monoclinic lithium cobalt fluoride LiCoF₄ (P2₁/c, no. 14), (010) face, thickness t = 4.8 Å by r2SCAN+rVV10 (remark: not the ground state) => maximum site-projected spin moment 2.945 Bohr magnetons
monoclinic gallium aluminum arsenide Ga₃AlAs₄ (Pm, no. 6) by PBEsol => unit-cell edge length a 6.606 angstrom, unit-cell parameter b 4.011 angstrom, c lattice constant 6.945 angstrom
monoclinic Be-Hg-Zn compound BeHg₂Zn (P2₁, no. 4), (001) face, thickness t = 6.3 Å by PBE+D3(BJ) => density of states within about 0.2 eV of the Fermi energy 0.465 states/eV per atom
trigonal WSeTe (P3̄m1, no. 164) by HSE06@PBE => calculated minimum direct band gap 1.938 eV
monoclinic B₃N₂P (Cm, no. 8), neutral missing N atom (site 3 of 4), 36-atom supercell, referenced to the pure elements by r2SCAN (remark: doubtful: it includes the strain energy of another functional's geometry) => formation energy 3.2 eV
Si2CGe (R3m), neutral F interstitial, 28-atom cell, from the pure elements by PET-MAD-S 1.6 (machine-learned potential) => formation energy -3.6 eV
rhombohedral Hf₃Se₅Te (R3, no. 146), atomically thin sheet, layer count 2 by PBE+D3(BJ) (remark: doubtful: the gap is so narrow that the bands may be inverted) => conduction-band effective mass 0.30 mₑ
monoclinic W₃GeSi₅ (Cm, no. 8) by PBE => unit-cell edge length a 8.570 angstrom, unit-cell parameter b 3.251 angstrom, c lattice constant 9.753 angstrom
orthorhombic titanium tungsten oxide TiWO₅ (Pmn2₁, no. 31) by r2SCAN => density of states within about 0.4 eV of the Fermi energy 0.001 states/eV per atom
rhombohedral elemental gallium (Ga) (R3̄m, no. 166), (0001) face, thickness t = 12.3 Å by PBEsol => density of states within about 0.2 eV of the Fermi energy 0.463 states/eV per atom
monoclinic Sn₂CdSeTe₂ (P2₁/m, no. 11), (010) face, thickness t = 4.4 Å by LDA => ionisation energy 5.2 eV
In4SiGe3O14 (R-3m) by PBE (remark: doubtful) => harmonic average of the effective mass of holes over crystal directions 3.940 mₑ
rhombohedral Nb-Mo-Co compound Nb₂MoCo₉ (R3m, no. 160) by PBE => density of states within about 0.4 eV of the Fermi energy 0.960 states/eV per atom
rhombohedral scandium zinc aluminum oxide ScZnAlO₄ (R3m, no. 160), Cu on the Zn site, biaxially strained by -3% in the ordered crystal's own (0001) plane, 1 out of 4 by r2SCAN => M_tot per cell 1 Bohr magnetons, maximum site-projected spin moment 0.622 Bohr magnetons
trigonal Mo₂SSe₂Te (P3m1, no. 156), neutral Se on the Te site, 24-atom supercell, referenced to the pure elements by PBE+D3(BJ) => formation energy -0.8 eV
monoclinic SnGeBi₄Te₈ (C2/m, no. 12) by rev-vdW-DF2 => calculated minimum direct band gap 0.396 eV
triclinic PdPt₇GeSi₇ (P1, no. 1) by PBEsol => volume per atom 15 A^3/atom
orthorhombic Cs₂Pb₂Br₃Cl₃ (Fmmm, no. 69) by PBE+D3(BJ) => conduction-band effective mass 0.23 mₑ
anti-CdI2-type ditantalum carbide, P on the C site, 1/9 substitution by r2SCAN => density of states within about 0.4 eV of the Fermi energy 0.285 states/eV per atom
monoclinic tantalum niobium selenide TaNb₃Se₈ (P2/m, no. 10) by WC => density of states within about 0.4 eV of the Fermi energy 0.639 states/eV per atom
orthorhombic Ag-Cu-Sn compound AgCu₂Sn (Pmn2₁, no. 31), (100) face, thickness t = 6.7 Å by PET-OMAD-S (machine-learned potential) => E_surf 0.9 J/m²
triclinic RbAuI₂Br (P1̄, no. 2) by PBEsol => Voigt–Reuss–Hill shear modulus 4.44 GPa, Young's modulus (Voigt–Reuss–Hill average) 11.96 GPa, maximum zone-centre phonon frequency ω_max of the modelled cell 228.3 cm⁻¹, mixing energy relative to RbAuI₃ and RbAuBr₃ in the C2/m structure 3.722 meV atom⁻¹, VRH Poisson's ratio 0.348, aggregate compressional wave velocity VP 1.855 km/s
Ti4CoIr3Sb4 (P-43m) by PET-OMat-S (machine-learned potential) => Voigt–Reuss–Hill shear modulus 58.01 GPa, Young's modulus (Voigt–Reuss–Hill average) 154.3 GPa, maximum zone-centre phonon frequency ω_max of the modelled cell 284.3 cm⁻¹, mixing energy relative to TiCoSb and TiIrSb in the F4̄3m structure 7.981 meV atom⁻¹, VRH Poisson's ratio 0.330, aggregate compressional wave velocity VP 4.896 km/s
hexagonal Mn-Sn compound Mn₃Sn (P6₃/mmc, no. 194), (0001) face, thickness t = 4.3 Å by SevenNet-l3i5 (machine-learned potential) => E_surf 1.1 J/m²
trigonal yttrium aluminum indium nitride Y₃AlIn₂N₆ (P3m1, no. 156) by PBEsol => volume per atom 16 A^3/atom
zinc blende cobalt mononitride, (110) face, thickness t = 7.5 Å by PW91 => density of states within about 0.2 eV of the Fermi energy 0.766 states/eV per atom
cubic elemental potassium (K) (Im3̄m, no. 229), (001) face, thickness t = 13.0 Å by r2SCAN (remark: doubtful: the k-mesh, or the interpolation on it, may be too coarse) => density of states within about 0.2 eV of the Fermi energy 0.752 states/eV per atom
tetragonal lithium silver beryllium phosphide Li₃AgBe₄P₄ (I4mm, no. 107), neutral missing P atom (site 1 of 3), 24-atom supercell by PBE0 => calculated largest spacing between adjacent energy levels near the Fermi level 0.572 eV, calculated HOMO-LUMO gap 0.000 eV, M_tot per cell 1 Bohr magnetons, maximum site-projected spin moment 0.110 Bohr magnetons
orthorhombic tin silicide SnSi₂ (Imm2, no. 44) by PBE => unit-cell edge length a 4.137 angstrom, unit-cell parameter b 12.41 angstrom, c lattice constant 5.871 angstrom, density ρ 3.854 g/cm³, average nearest-neighbor distance ⟨dNN⟩ 2.455 angstrom, minimum pair distance r_min (H atoms omitted) 2.368 angstrom
orthorhombic hafnium niobium nitride HfNb₃N₄ (Imm2, no. 44) by PBE => density of states within about 0.2 eV of the Fermi energy 0.350 states/eV per atom
trigonal indium aluminum nitride In₃AlN₄ (P3m1, no. 156), (112̄0) face, thickness t = 5.1 Å by PBEsol => average nearest-neighbor distance ⟨dNN⟩ 1.998 angstrom, distance between the top and bottom atomic planes of the slab 3.703 angstrom, closest atom–atom distance 1.802 angstrom
orthorhombic titanium orthosilicate (TiSiO₄) (Imm2, no. 44) by rigid-ion Morse (force field) => volume per atom 21 A^3/atom